formula	symmetry	system	theory	remark	energy relative to the FM-initialized state [meV per Mn atom]
KMnH<sub>3</sub>	Pm-3m	spin polarisation off	PBEsol	-	1336
MnO2	Pa-3	no spin	PBE	doubtful: it includes the strain energy of another functional's geometry	671.0
MnGa<sub>2</sub>S<sub>4</sub>	I-4	ferromagnetic (101) sheets with alternating magnetization	PBE	doubtful: it includes the strain energy of another functional's geometry	-11.30
ordered Ba<sub>0.5</sub>Sr<sub>0.5</sub>MnO<sub>3</sub>	P-6m2	spin polarisation off	PBE	-	621.9
ScMn<sub>6</sub>Sn<sub>6</sub>	P6/mmm	ferromagnetic (0001) sheets with alternating magnetization	LDA (VWN)	doubtful: it includes the strain energy of another functional's geometry	61.29
cubic Heusler Mn<sub>3</sub>Ga	-	ferromagnetic (110) sheets with alternating magnetization	MS2	doubtful: it includes the strain energy of another functional's geometry	97.48
LaMn<sub>3</sub>Si<sub>2</sub>	P6/mmm	spin polarisation off	WC	doubtful: it includes the strain energy of another functional's geometry	200.4
MnPd2Sb	P4/mmm	spins alternating (100) planes	AM05	doubtful: it includes the strain energy of another functional's geometry	-50.20
NaMnF4	P21/c	no spin	PBE	-	2043
Ba<sub>2</sub>Mn<sub>2</sub>OSe<sub>2</sub>F<sub>2</sub>	I4/mmm	ferromagnetic (101) sheets with alternating magnetization	r2SCAN	doubtful: it includes the strain energy of another functional's geometry	-115.9
HfMn<sub>6</sub>Sn<sub>6</sub>	P6/mmm	spin polarisation off	MS2	doubtful: it includes the strain energy of another functional's geometry	693.0
L12 MnZn<sub>3</sub>	Pm-3m	spin polarisation off	PBE	-	555.9